- an intermediate of the gas-phase ligand exchange Ta(CH3)3Cl2 + Zn(C2H5)2 → Ta(C2H5)(CH3)2Cl2 + Zn(C2H5)(CH3), singlet, with both the old and the new bonds, off the path: ωB97X-D3(BJ) entropy at 298 K and 1 bar relative to the separated reactants -194.4 J/(mol K), Cl-Zn distance (additional bond between the two reactants) 2.29 Å, Cl-Zn Mayer bond order (additional bond between the two reactants) 0.64, total Hirshfeld charge on the first reactant's atoms -0.13 e
- reactant complex of the gas-phase abstraction Rh(EtCp)(chd) + Br → Rh(cyclo[C(CH2CH2)CHCHCHCH])(chd) + HBr, doublet; chd: 1,3-cyclohexadiene: ωB97X-D3(BJ) entropy at 298 K and 1 bar relative to the separated reactants -122.4 J/(mol K), Rh-Br distance (additional bond between the two reactants) 2.63 Å, Rh-Br Mayer bond order (additional bond between the two reactants) 0.66, total Hirshfeld charge on the first reactant's atoms 0.37 e, net spin population on the first reactant's atoms 0.84
- reactant complex (RC) for the ligand-exchange reaction NiCl2 + AlH(CH3)2 → NiHCl + Al(CH3)2Cl in the gas phase, 2S+1 = 3: ωB97X-D3(BJ) entropy at 298 K and 1 bar relative to the separated reactants -154.4 J/(mol K), Ni-Al distance (additional bond between the two reactants) 2.65 Å, Ni-Al Mayer bond order (additional bond between the two reactants) 0.17, Ni-C distance (additional bond between the two reactants) 2.07 Å, Ni-C Mayer bond order (additional bond between the two reactants) 0.65, total Hirshfeld charge on the first reactant's atoms -0.01 e
- reactant complex of the gas-phase oxidative addition TaHCp2 + Cl2 → TaHCp2Cl2, 2S+1 = 3: ωB97X-D3(BJ) entropy at 298 K and 1 bar relative to the separated reactants -124.8 J/(mol K), total Hirshfeld charge on the first reactant's atoms -0.07 e, net spin population on the first reactant's atoms 1.98
- reactant complex of the gas-phase protolysis Ir(MeCp)(chd) + HBr → Ir(chd)Br + MeCpH, singlet; MeCpH: 1-methylcyclopentadiene, chd: 1,3-cyclohexadiene: ωB97X-D3(BJ) entropy at 298 K and 1 bar relative to the separated reactants -136.1 J/(mol K), total Hirshfeld charge on the first reactant's atoms 0.06 e
- reactant-side complex (gas-phase protolysis, Al(CH3)Cl2 + HCl → AlCl3 + CH4), in the singlet electronic state: ωB97X-D3(BJ) entropy at 298 K and 1 bar relative to the separated reactants -117.2 J/(mol K), total Hirshfeld charge on the first reactant's atoms -0.23 e
- reactant complex (RC) for the ligand-exchange reaction ZrCl4 + Ga(CH3)3 → Zr(CH3)Cl3 + Ga(CH3)2Cl in the gas phase, in the singlet electronic state: ωB97X-D3(BJ) entropy at 298 K and 1 bar relative to the separated reactants -183.9 J/(mol K), Zr-Ga distance (additional bond between the two reactants) 2.79 Å, Zr-Ga Mayer bond order (additional bond between the two reactants) 0.17, Zr-C distance (additional bond between the two reactants) 2.69 Å, Zr-C Mayer bond order (additional bond between the two reactants) 0.31, total Hirshfeld charge on the first reactant's atoms -0.16 e
- intermediate of the gas-phase reaction Hf(CH3O)(MeCp)2(CH3) + SiH(NH2)3 → HfH(MeCp)2(CH3) + Si(NH2)3(OCH3), singlet, with both the old and the new bonds; second reactant: a molecular model of a hydride on nitride; surface modeled: silicon nitride: ωB97X-D3(BJ) entropy at 298 K and 1 bar relative to the separated reactants -231.3 J/(mol K), Hf-Si distance (additional bond between the two reactants) 3.11 Å, Hf-Si Mayer bond order (additional bond between the two reactants) 0.23, total Hirshfeld charge on the first reactant's atoms 0.14 e
- pre-reactive complex of the abstraction W(CH3)6 + NH2 → W(CH2)(CH3)5 + NH3 in the gas phase, spin doublet: ωB97X-D3(BJ) entropy at 298 K and 1 bar relative to the separated reactants -164.5 J/(mol K), W-N distance (additional bond between the two reactants) 2.10 Å, W-N Mayer bond order (additional bond between the two reactants) 0.75, total Hirshfeld charge on the first reactant's atoms -0.11 e, net spin population on the first reactant's atoms 0.38
- product complex for the gas-phase ligand-exchange reaction RuCl4 + AlI3 → RuCl3I + AlClI2, in the singlet electronic state: ωB97X-D3(BJ) (remark: a ground state's spin is unsure; spin-contaminated) entropy at 298 K and 1 bar relative to the separated reactants -172.1 J/(mol K)
- intermediate complex in the ligand exchange B(CH2CH3)(CH3)2 + Zn(C2H5)2 → B(CH2CH3)2(CH3) + Zn(C2H5)(CH3) in the gas phase, S = 0, new bonds formed and old bonds not yet broken: ωB97X-D3(BJ) entropy at 298 K and 1 bar relative to the separated reactants -208.5 J/(mol K), B-Zn distance (additional bond between the two reactants) 2.12 Å, B-Zn Mayer bond order (additional bond between the two reactants) 0.17, H-Zn distance (additional bond between the two reactants) 2.08 Å, H-Zn Mayer bond order (additional bond between the two reactants) 0.12, C-Zn distance (additional bond between the two reactants) 2.32 Å
- the reactant complex of the gas-phase ligand exchange Zr(N(CH3)2)4 + Al(CH3)3 → Zr(N(CH3)2)3(CH3) + Al(N(CH3)2)(CH3)2, singlet: ωB97X-D3(BJ) entropy at 298 K and 1 bar relative to the separated reactants -233.3 J/(mol K), Zr-Al distance (additional bond between the two reactants) 2.85 Å, Zr-Al Mayer bond order (additional bond between the two reactants) 0.13, Zr-C distance (additional bond between the two reactants) 2.87 Å, Zr-C Mayer bond order (additional bond between the two reactants) 0.20, total Hirshfeld charge on the first reactant's atoms 0.10 e